Calculated properties

We ran HSE06 on a N_O center in NiTeO in P4/nmm, #129 (x_N = 25%) (remark: doubtful: this method may have relaxed the cell to another structure than the given one) and found that its electronic DOS in a window of about ±0.4 eV centered on the Fermi energy is 0.226 states/eV per atom.
We ran r²SCAN on Co substituting for Pd in Pd2In3 in P-3m1 (1 in 12) and found that its electronic DOS in a window of about ±0.4 eV centered on the Fermi energy is 0.301 states/eV per atom.
When a Pb_Mg center in ZnAg2Sc4Mg in R-3m, #166 (substituted fraction x = 1/4) is calculated with PBEsol, the electronic DOS in a window of about ±0.4 eV centered on the Fermi energy is 1.029 states/eV per atom.
When Sn2Rh3IrSc6 in I4mm, #107 is calculated with r²SCAN, the electronic DOS in a window of about ±0.4 eV centered on the Fermi energy is 0.459 states/eV per atom and the ΔE_mix vs. P4/mmm Sc3Ir2Sn and P4/mmm Sc3Rh2Sn is -2.892 meV/atom.
We ran HSE06 on a V_Si^{0} center in Ir3Ca2Si in R-3m, #166 (24-atom host supercell) and found that its electronic DOS in a window of about ±0.4 eV centered on the Fermi energy is 0.421 states/eV per atom.
When a neutral Y vacancy (next to 1 Ga, 3 Se and 2 Te) in Y4GaTeSe2 in P2/m (32-atom cell) is calculated with r²SCAN, the electronic DOS in a window of about ±0.4 eV centered on the Fermi energy is 0.338 states/eV per atom.
When Sc3GeN2 in P63/mmc is calculated with r2SCAN+D3(BJ)-ATM, the electronic DOS in a window of about ±0.4 eV centered on the Fermi energy is 0.218 states/eV per atom.
We ran r2SCAN+SOC on Ga substituting for Pt in SrPtZn in Pnma (1 in 8) and found that its electronic DOS in a window of about ±0.4 eV centered on the Fermi energy is 0.423 states/eV per atom.
When TaTi5C5 in P-1, #2 is calculated with PBEsol, the electronic DOS in a window of about ±0.4 eV centered on the Fermi energy is 0.357 states/eV per atom.
When Hg substituting for Al in Cu4Al in P213 (1 in 8) is calculated with HSE03, the electronic DOS in a window of about ±0.4 eV centered on the Fermi energy is 0.245 states/eV per atom.
We ran HSE06 on a Mo_W^{0} center (site 2 of 2) in Al12MoW2Ti in Pmm2, #25 (32-atom host supercell) and found that its electronic DOS in a window of about ±0.4 eV centered on the Fermi energy is 0.263 states/eV per atom.
When TiWP2 in P-3m1 is calculated with GAM (remark: doubtful: it relaxed to a cell whose proportions differ from the given one's by over 8%), the electronic DOS in a window of about ±0.4 eV centered on the Fermi energy is 0.339 states/eV per atom.
When VWS2Te2 in P-6m2, #187 is calculated with r2SCAN+D3(BJ), the electronic DOS in a window of about ±0.4 eV centered on the Fermi energy is 0.493 states/eV per atom, the spin polarization P close to the Fermi level is 14.92 % and the maximum spin magnetic moment on a single atom is 1.257 μ_B.
We ran PBEsol on Hf4ON4 in I4/m, #87 and found that its electronic DOS in a window of about ±0.4 eV centered on the Fermi energy is 0.192 states/eV per atom and its ΔE_mix vs. I4/m Hf4O5 and I4/m Hf4N5 is -130.2 meV/atom.
When S substituting for N in Ti3GeN2 in P63/mmc (1 in 16) is calculated with r²SCAN, the electronic DOS in a window of about ±0.4 eV centered on the Fermi energy is 0.456 states/eV per atom.
We ran PBEsol on CoCu2Al2 in I4/mmm and found that its electronic DOS in a window of about ±0.4 eV centered on the Fermi energy is 0.796 states/eV per atom, its spin polarization P close to the Fermi level is -52.50 % and its maximum spin magnetic moment on a single atom is 1.454 μ_B.
When a Hg_Zn center (next to 12 Zn) in Zn7V in Fm-3m, #225 (substituted fraction x = 1/28) is calculated with HSE06, the electronic DOS in a window of about ±0.4 eV centered on the Fermi energy is 0.367 states/eV per atom, the spin polarization P close to the Fermi level is -13.72 %, the total spin magnetic moment of the cell is 10.32 μ_B and the maximum spin magnetic moment on a single atom is 2.618 μ_B.
When Sn2Ga3PdCa3 in P-62m, #189 is calculated with LDA, the electronic DOS in a window of about ±0.4 eV centered on the Fermi energy is 0.407 states/eV per atom.
When a Zr_Ta center (site 1 of 3) in NbTa7 in I4/mmm, #139 (x_Zr = 14.3%) is calculated with PBEsol, the electronic DOS in a window of about ±0.4 eV centered on the Fermi energy is 1.396 states/eV per atom.
We ran HSE06 on Al2Hf8C3N3 in P-3m1, #164 and found that its electronic DOS in a window of about ±0.4 eV centered on the Fermi energy is 0.198 states/eV per atom.
When Cr substituting for Ni in δ-Al3Ni2 in P-3m1 (1 in 12) is calculated with HSE12s, the electronic DOS in a window of about ±0.4 eV centered on the Fermi energy is 0.228 states/eV per atom, the spin polarization P close to the Fermi level is 0.45 %, the total spin magnetic moment of the cell is 4.046 μ_B and the maximum spin magnetic moment on a single atom is 3.638 μ_B.
We ran PBEsol on Ta2BaKO6 in I4/mmm, #139 and found that its electronic DOS in a window of about ±0.4 eV centered on the Fermi energy is 0.168 states/eV per atom.
When NiCaSi2 in Cmcm, #63 is calculated with SOGGA, the electronic DOS in a window of about ±0.4 eV centered on the Fermi energy is 0.333 states/eV per atom.
We ran r²SCAN on Ge substituting for Ga in HfTaGaC in P-3m1 (1 in 8) and found that its electronic DOS in a window of about ±0.4 eV centered on the Fermi energy is 0.306 states/eV per atom.